[r²SCAN] polar orthorhombic (Pca21) Hf0.5Zr0.5O2 with Y on 6.25% of the cation sites and compensating vacancies on 1.56% of the O sites, film constrained in plane to the (001) net of the polar phase, biaxially strained by -3%, own lowest-energy orientation, alloy modeled by one Hf15Zr15Y2O63 SQS (remark: not checked against measurements): relative energy (polar Pca2_1 film = 0) = -60.2 meV per formula unit
[binary-encounter-Bethe (BEB) theory on Hartree-Fock orbitals with an ωB97M-V threshold] gaseous ReO(NH2), name: amidooxorhenium (remark: not checked against measurements; Hartree-Fock's electronic state may differ from DFT's): total electron-impact ionization cross section at 70 eV = 8.87 Å², total electron-impact ionization cross section at 100 eV = 8.77 Å², total electron-impact ionization cross section at 200 eV = 7.19 Å², total electron-impact ionization cross section at 500 eV = 4.36 Å², total electron-impact ionization cross section at 1000 eV = 2.68 Å²
[r2SCAN + defect scattering theory] Al3Hf in #139, C interstitial (C_i), TiAl3 prototype, Pearson symbol tI8 (remark: not checked against measurements): isotropic average of the dilute-limit defect resistivity per at.% = 5.23 μΩ cm per at.%, a-axis residual resistivity per atomic percent in the dilute limit = 4.75 μΩ cm per at.%, residual resistivity increase per at.% of defects along [001], dilute limit = 6.19 μΩ cm per at.%
[ωB97X-D3(BJ)] gaseous SeMe⁺, triplet, cation of: methylselenium: Hirshfeld charge q(Se) = 0.72 e, total Hirshfeld charge of the methyl group = 0.28 e, net Hirshfeld spin population at the Se site = 1.81, net Hirshfeld spin population (α − β) on Me = 0.19
[optB88-vdW//rev-vdW-DF2] SiHCl2 adsorbed on Rh(211) (remark: the same calculation in rev-vdW-DF2 missed its lab check; some starts fell apart, so it may be short-lived): E_form (ref. HCl(g), SiH4(g), H2(g)) = -3.62 eV
[GGA-PBEsol] corundum (Al2O3), Al-site Pt (PtAl), q = +1: on-site IFC of Pt (softest axis) = 48.5 eV/Å², on-site IFC of Pt (intermediate axis) = 52.7 eV/Å², largest eigenvalue of the on-site force-constant matrix of Pt = 52.7 eV/Å²
[r²SCAN] a-GaZnO (Ga:Zn = 2:1), O atom (bonded to 2 Ga and 1 Zn; 3.22 Å from the defect) at an O vacancy holding one H (charge -1; as H on metal; the missing O was bonded to 2 Ga and 1 Zn; nearest metals Ga at 1.3 Å, Ga at 2.0 Å, Zn at 2.1 Å, Ga at 3.1 Å and Ga at 3.3 Å) (remark: not checked against measurements; a learned potential made the glass; metals trap two of the electrons, and in HSE06 such forms are almost never as stable as charge +1; without the cell's charged background, about 0.2 eV higher per unit of positive charge; with the core hole its sign may differ): ΔEB(O 1s, initial state) with respect to the pristine-film O average = -0.35 eV, initial-state ΔBE(O 1s) vs. the same atom without the defect = -0.37 eV
[rev-vdW-DF2] Ti(OMe)4 adsorbed on bare NiSi(010), in the setting Pnma, whose b is the shortest axis, coverage 0.89 per nm², intact (remark: may include a relaxation of the slab itself; partly dissociated, with a bond stretched by over 18%; the thin slab distorts; the surface is metastable, as it has a lower form): length of the shortest adsorbate-to-surface Ti-Ni bond = 2.39 Å